{"formula": "Ga2ScAsS3", "sg": "Cm", "xc": "GW (G0W0@r2SCAN)", "theoretical band gap [eV]": 2.22}
{"formula": "intermetallic LiIn3", "sg": "I4/mmm", "xc": "HSE06", "theoretical band gap [eV]": 0.00}
{"formula": "copper zinc zirconium selenide (Cu2ZnZrSe4)", "sg": "I-4", "xc": "PBEsol", "theoretical band gap [eV]": 0.82}
{"formula": "molybdenum carbide (Mo2C)", "sg": "Pnnm", "case": "in the unit cell of Nb2C", "experiment": "unstrained MoC0.5 (alloy, β, hexagonal, P63/mmc): band gap = 0 eV (a metal, no gap)", "xc": "LDA+SOC", "theoretical band gap [eV]": 0.00}
{"formula": "tin silicide (SnSi3)", "sg": "Cm", "case": "+3% (001) biaxial strain", "xc": "LDA", "theoretical band gap [eV]": 0.15}
{"formula": "cesium rubidium vanadium nitride (CsRbV2N4)", "sg": "F-43m", "case": "uniaxial strain ∥ [110]: +2%, transverse dimensions constant", "xc": "HSE06", "theoretical band gap [eV]": 1.24}
{"formula": "intermetallic MgTa2Zr", "sg": "P4mm", "case": "in the unit cell of MgHf2Zr", "xc": "PBEsol", "theoretical band gap [eV]": 0.00}
{"formula": "mercury zinc telluride (Hg3ZnTe4)", "sg": "Amm2", "case": "at a pressure of 4 GPa", "xc": "r2SCAN+D4", "theoretical band gap [eV]": 0.18}
{"formula": "magnesium zinc sulfide (MgZnS2)", "sg": "P-4m2", "case": "+2% (001) biaxial strain", "xc": "DD-r2SCANH", "theoretical band gap [eV]": 4.33}
{"formula": "TaNb2RuN4", "sg": "P3m1", "xc": "PBEsol", "theoretical band gap [eV]": 0.00}
{"formula": "cesium rubidium gold bromide (CsRb5Au2Br4)", "sg": "C2/m", "case": "-1% (001) biaxial strain", "xc": "DSH+SOC", "theoretical band gap [eV]": 4.76}
{"formula": "YRuCu", "sg": "Imma", "case": "+2% biaxial strain in the (001) plane", "xc": "HISS", "theoretical band gap [eV]": 0.00}
{"formula": "intermetallic ScPd2Ga", "sg": "P4/mmm", "xc": "LDA", "theoretical band gap [eV]": 0.00}
{"formula": "InGaAlN3", "sg": "P3m1", "case": "-2% biaxial strain in the (11-20) plane", "xc": "HSE06", "theoretical band gap [eV]": 2.04}
{"formula": "K2FeGeTe4", "sg": "I-42m", "case": "+1% uniaxial strain along [001], other dimensions held", "xc": "M06-SX", "remark": "doubtful: the cell isn't fully relaxed", "theoretical band gap [eV]": 1.23}
{"formula": "TiGeO4", "sg": "C2/m", "xc": "HSE06", "theoretical band gap [eV]": 4.54}